PBEsol gives rhombohedral Cd7 S1 Te6 (R3m, rhombohedral) ((0001) biaxial strain, ε = +1%) an elastic strain energy of 1.248 meV atom⁻¹ and a half-trace of the in-plane stress tensor (compression negative) of 0.720 GPa.

PBEsol gives MnCuS2 (R-3m) an atomic volume of 15.7 Å³ per atom.

optB88-vdW gives hexagonal As2 Ga2 Sr1 (P6_3/mmc, hexagonal) (remark: without LO-TO splitting) an ω_max(Γ) of 272 cm-1.

r2SCAN+D3(BJ) gives rhombohedral Br6 Pt1 Sr1 (R-3m, rhombohedral) a hole effective mass m_h* harmonically averaged over directions of 1.813 m₀.

mTASK predicts that tetragonal ordered Cs0.5Na0.5Br (P4/nmm, tetragonal) ((001) biaxial strain, ε = +1.5%) has a m_e* of 0.43 m₀.

LDA (VWN) gives cubic Li1 Mn1 Pd2 (Fm-3m, cubic) (cell parameters taken from MnPd2Ga) a N(E) within ~0.2 eV of E_F of 0.305 states/eV per atom, a Fermi velocity averaged over the Fermi surface of 6.380 10⁵ m/s, a DOS spin polarization near E_F of -9.18 % and a maximum spin magnetic moment on a single atom of 3.807 μ_B.

PBEsol gives triclinic Ag2 Mg1 S1 Si1 Te3 (P1, triclinic) a lowest zone-center optical phonon frequency (negative if imaginary) of 24.93 cm-1.

r2SCAN gives MgZnO2 (C2/m) (at 4 GPa) a m_e* of 0.31 m₀.

PBEsol predicts that wolframite-type gallium tantalate ((010) biaxial strain, ε = +1%) has a m_e* of 0.91 m₀.

LDA (VWN) gives orthorhombic Ni1 O6 Sr2 Te1 (Immm, orthorhombic) (ferromagnetic alignment) a magnetic moment of 0.14 μB/atom.

r2SCAN predicts that CaCdTi4O8 (Amm2) (on the lattice of CaMgTi4O8) has an average distance from each atom to its closest neighbor of 2.026 Å and a mean Cd-site bond distance (CN = 6) of 2.296 Å.

HSE06 predicts that tetragonal Ag2 Cd1 Ge1 Te4 (I-42m, tetragonal) (-3% strain applied along the [100] axis) has a theoretical lowest direct bandgap of 0.468 eV.